Within HSE06@PBE, 19H-silicon carbide (+2.4% biaxial strain parallel to (0001)) is found to have a calculated band gap of 2.7 eV. Experimentally, unstrained SiC (6H, P63mc) has a band gap of 3.0 eV (300 K).
monoclinic LaY5Al2O12 (space group No. 8) (+2.25% [001]/[010] shear strain) was studied in DFT (LDA) (remark: doubtful), where its directionally averaged hole effective mass (harmonic mean) equals 1.899 m_e.
monoclinic Mg3ZnO4 (space group No. 12) (-3.6% biaxial strain parallel to (001)) was studied in DFT-PBEsol, where its atomic volume equals 9 Å^3/atom.
monoclinic In2GaAl3P6 (space group No. 8) (+2% [010] uniaxial strain) was studied in DFT-PBEsol, where its a equals 20.42 angstrom, its lattice parameter b equals 4.038 angstrom, its unit-cell parameter c equals 6.814 angstrom, its mass density equals 3.538 g/cm³, its average nearest-neighbor distance equals 2.391 angstrom and its distance from gallium to the closest atom in its first coordination shell equals 2.337 angstrom.
hexagonal CaCdGeP2 (space group No. 186) was studied in SevenNet-l3i5 (machine-learned potential), where its elastic constant C44 equals 9.64 GPa, its Hill-averaged Poisson ratio equals 0.347, its longitudinal wave speed cL in a polycrystal equals 3.847 km s⁻¹, its transverse wave speed cT in a polycrystalline solid equals 1.863 km s⁻¹ and its Debye characteristic temperature from elastic data equals 216.6 K.
triclinic AgPbF6 (space group No. 2) was studied in SevenNet-l3i5 (machine-learned potential), where its atomic volume equals 19 Å^3/atom.
cubic Li2AgBi (space group No. 216) (+1.5% [001] uniaxial strain, lateral dimensions fixed) was studied in DFT-PBEsol, where its calculated band gap equals 0.0 eV.
Within DFT-PBEsol, Sn2Ge5Si (space group Aem2) is found to have a relative energy vs. I-4 ordering of 6.455 meV atom⁻¹.
A sheet of ZrSeTe (on the lattice of MoSeTe) was studied in DFT (r2SCAN), where its DOS within ~0.2 eV of EF equals 0.823 states/eV per atom.
Within DFT-PBEsol, orthorhombic Ga4As3Sb (space group No. 25) is found to have an atomic volume of 24 Å^3/atom.
Within DFT-PBEsol, hexagonal yttrium oxide (space group No. 164) (+3% biaxial strain parallel to (11-20)) is found to have a lowest optical-branch frequency at the BZ center (negative for an imaginary mode) of 131.2 1/cm and an orientationally averaged electronic relative permittivity εr,∞ of 4.482. In the lab, unstrained Y2O3 (Ia-3) shows an electronic permittivity of 3.7 (square of refractive index).
monoclinic InScO3 (space group No. 12) was studied in RPBE, where its directionally averaged hole effective mass (harmonic mean) equals 2.886 m_e.
Within GW (G0W0@PBE), Ga4TeSe3 (space group P3m1) (+0.5% uniaxial strain along [0001]) is found to have a calculated band gap of 1.2 eV.
Ca4GdAu2 (space group P-1) was studied in PBE+U, where its enthalpy of formation equals -0.5 eV/atom.
Within DFT-PBEsol, Nb2CO (space group R-3m) (+1% uniaxial strain along [1-100]) is found to have a DOS within ~0.2 eV of EF of 0.300 states/eV per atom, an average Fermi velocity of 7.216 10⁵ m/s, an E(ε) − E(0) of 1.024 meV atom⁻¹ and a tension-positive uniaxial stress of 2.899 GPa.
tetragonal TaCu (space group No. 123) was studied in DFT (r2SCAN), where its compression modulus equals 189 GPa.